Simulation summary

| compound | symmetry | system | experiment | method | remark | result |
|---|---|---|---|---|---|---|
| rhombohedral ScNa2KBr6 | R3 | - | - | HSE06 | - | calculated largest energy gap near the Fermi level 4.771 eV; calculated HOMO-LUMO energy gap ΔE_HL 4.771 eV |
| orthorhombic TiCaO3 | Imma | V_{Ti}[0], 40-atom cell | TiCaO3 (Pnma): band gap 3.4 eV (n-type) | HSE06 | - | calculated largest energy gap near the Fermi level 1.803 eV; calculated HOMO-LUMO energy gap ΔE_HL 0.000 eV; total spin moment m_s of the cell 4 μ_B; maximum local spin moment 0.774 μ_B |
| monoclinic RuLi3O4 | P2/c | V_{O}[0] (next to 4 Li and 2 Ru), 32-atom cell | - | HSE06 | - | calculated largest energy gap near the Fermi level 2.016 eV; calculated HOMO-LUMO energy gap ΔE_HL 2.016 eV; total spin moment m_s of the cell 0.000 μ_B; maximum local spin moment 1.806 μ_B |
| chalcopyrite CdSiAs2 | - | - | band gap 1.55 eV (chalcopyrite, at Γ) | r²SCAN | - | calculated largest energy gap near the Fermi level 1.080 eV; calculated HOMO-LUMO energy gap ΔE_HL 1.080 eV |
| Ga5N2As3 | C2 | neutral O interstitial, 30-atom cell | - | r²SCAN | - | calculated largest energy gap near the Fermi level 0.907 eV; calculated HOMO-LUMO energy gap ΔE_HL 0.907 eV |
| monoclinic InBi2Se4Cl | C2/m | - | - | GGA-PBEsol | doubtful: the k-points may have missed a band edge, or a crossing of bands | calculated largest energy gap near the Fermi level 1.099 eV; calculated HOMO-LUMO energy gap ΔE_HL 1.099 eV |
| monoclinic AsOF | P2_1 | Se_{O}, 8.33% Se | - | LDA | - | calculated largest energy gap near the Fermi level 3.053 eV; calculated HOMO-LUMO energy gap ΔE_HL 3.053 eV |
| monoclinic BiInO4 | P2/c | - | - | HSE06 | - | calculated largest energy gap near the Fermi level 1.372 eV; calculated HOMO-LUMO energy gap ΔE_HL 1.131 eV |
| beta-Si3N4 | P63/m | Nb substituting for Si, 4.17% Nb | undoped Si3N4 (amorphous): band gap 5.0 eV (approximate value) | r²SCANh | - | calculated largest energy gap near the Fermi level 2.056 eV; calculated HOMO-LUMO energy gap ΔE_HL 1.775 eV; total spin moment m_s of the cell 1 μ_B |
| rhombohedral AcOH | R-3m | S_{O}, 1 in 8 | - | HISS | - | calculated largest energy gap near the Fermi level 4.341 eV; calculated HOMO-LUMO energy gap ΔE_HL 4.341 eV |
| orthorhombic MgB4 | Pnma | - | - | HSE06 | - | calculated largest energy gap near the Fermi level 0.697 eV; calculated HOMO-LUMO energy gap ΔE_HL 0.697 eV |
| Ba5CrN5 | C2/m | Cs substituting for Ba (site 2 of 4), 1 in 20 | - | HSE06 | - | calculated largest energy gap near the Fermi level 0.209 eV; calculated HOMO-LUMO energy gap ΔE_HL 0.105 eV; total spin moment m_s of the cell 1 μ_B; maximum local spin moment 0.012 μ_B |